compound	symmetry	case	functional	remark	result
acetylacetone (enol) adsorbed on aminated monoclinic HfO2(001), with 3.8 bridging NH2 and 3.8 bridging OH per nm²	-	adsorbed as the whole molecule, 0.95 per square nanometre	RPA@PBEsol//r2SCAN+rVV10	not checked against measurements; the surface is metastable, as it has a lower form; at best metastable, as a reacted form is lower in r2SCAN+rVV10	adsorption energy (negative if bound) -0.61 eV
gas-phase dissociative ionization e⁻ + SiPhF2 → SiPhF + F⁺ + 2 e⁻	-	-	B2GP-PLYP-D3(BJ)//ωB97X-D3(BJ)	not checked against measurements	thermochemical threshold energy at 0 K 22.42 eV
a Si dangling bond (backed by two Si and one O) with P in place of the Si near the interface of Al2O3 on Si(001)	-	0.6 Å into the Si from interface 1, the upper (001) face of Si against Al2O3	r2SCAN	one site in one model; the same calculation in HSE06 missed its lab check	transition level above valence band of Si (0/-1) 0.16 eV
polar orthorhombic HfO₂ containing Si on 3.12% of cation sites and uncompensated V_O on 1.56% of O sites	-	cell relaxed to zero stress, single Hf₃₁SiO₆₃ SQS, all units switched together through Pbcm, oxygen penetrating the cation planes	LDA	the same calculation in r2SCAN+rVV10 missed its lab check; real films switch at far lower fields	intrinsic coercive field from the path's steepest slope (forward) 18.9 MV/cm; intrinsic coercive field from the path's steepest slope (backward) 19.3 MV/cm
bare TiN(100)	-	tricarbonyl(1,3-cyclohexadiene)ruthenium adsorbed on a full inhibitor layer of pyridine (bound by pyridine → C5H4N* + ½ H2; 4.5 per nm²), less one molecule per cell,, 1.78 nm² cell, gas at 10 Pa	transition-state theory on rev-vdW-DF2//r2SCAN+rVV10	not checked against measurements; with estimated vibrations	log10 of the equilibrium fractional coverage by the intact molecule, ignoring reactions (250 °C) -11.8
indium(III) antimonide	F4̄3m	Sb vacancy at the (111) intrinsic stacking fault, q = +1, with respect to the same defect in the bulk on the polar fault's low-energy side	r2SCAN (VASP)	not checked against measurements; the reference site may not be converged; uncertain by about 0.005 eV from the potential step across the fault	site energy (0.5 Å from the fault's middle towards the anion face, in hexagonal stacking) -0.049 eV; site energy (3.3 Å from the fault's middle towards the cation face, in hexagonal stacking) -0.005 eV; site energy (4.3 Å from the fault's middle towards the anion face, in cubic stacking) 0.005 eV; site energy (7.1 Å from the fault's middle towards the cation face, in cubic stacking) 0.031 eV
(111)-oriented germanium in which every top surface atom carries one F atom	-	etch step (*Ge)2GeF2 + HF(g) → (*Ge)GeF3 + *GeH (HF breaking the Ge-Ge back bond; once the site has reacted with 1 F2), cell area 1.25 nm²	transition-state theory on HSE06-D3(BJ)//r2SCAN+rVV10	r2SCAN+rVV10 missed its lab check on barriers; an adsorbed atom starts beneath the surface; other bonds change too	log10 of the rate of crossing the barrier in s⁻¹ (from the gas at 1 Torr, per free site, 25 °C) -16.4; log10 of the rate of crossing the barrier in s⁻¹ (from the gas at 1 Torr, per free site, 250 °C) -7.7; log10 of the rate of crossing the barrier in s⁻¹ (from the gas at 1 Torr, per free site, 600 °C) -3.0; log10 of the rate constant of crossing the barrier in s⁻¹ (from the adsorbed state, 25 °C) -10.5; log10 of the rate constant of crossing the barrier in s⁻¹ (from the adsorbed state, 250 °C) -0.2
the reaction TaNI2* → TaI2* + N* on N-terminated ε-TaN(10-11)	-	-	r2SCAN+rVV10//rev-vdW-DF2	the same calculation in rev-vdW-DF2 missed its lab check	activation barrier from the adsorbed reactant 1.65 eV
AlN(10-10), with one NH2 on each top Al and one H on each top N, after adsorbing 1.1 HCl per nm²	-	removal of one surface atom as NH3(g), 0.93 nm² supercell	HSE06//r2SCAN+rVV10	not checked against measurements; an upper bound	removal energy (at the easiest site found, with any ligands taken from the surface) 0.40 eV
dried amorphous SiO2, with strained, exposed Si and 1.4 free OH per nm²	-	N atom (bonded to 2 C and Si, and to Si of the surface) of intact adsorbed SiMe3(NMe2), coverage 0.69 per nm²	HSE06 ΔSCF on r2SCAN+rVV10 geometries	its lab check passed, but had no case like this; one small patch, and a learned potential made the glass; the surface is metastable, as it has a lower form	core-level N 1s binding energy (from the vacuum level of the adsorbate-free surface, calibrated to one measured line) 406.21 eV
gas-phase addition Ta((CH3)3CN)(N(CH3)2)3 + BH3 → TaH(BH2NC(CH3)3)(N(CH3)2)3	-	-	ωB97M-V//ωB97X-D3(BJ)	-	Eckart tunneling factor at the highest transition state (100 °C) 1; Eckart tunneling factor at the highest transition state (200 °C) 1; Eckart tunneling factor at the highest transition state (300 °C) 1; Eckart tunneling factor at the highest transition state (400 °C) 1
amorphous TiO₂ surface bearing 4.1 OH groups per nm²	-	reaction O-H* + Hf(NMe2)4 → O-Hf(NMe2)3* + HNMe2 (Hf(NMe2)4 = tetrakis(dimethylamido)hafnium) at a full inhibitor layer of acetic acid (bound by AcOH + OH* → C2H3O2* + H2O; 4.1 per nm²), less one molecule per cell,, surface cell area 1.46 nm²	r2SCAN+rVV10	not checked against measurements; from a constrained structure, not a true saddle; one patch of a glass that a learned potential made	transition-state energy (relative to the separated reactants) -1.27 eV; shift of the transition-state energy by the inhibitor (inhibited less uninhibited surface, each at its best site) 0.92 eV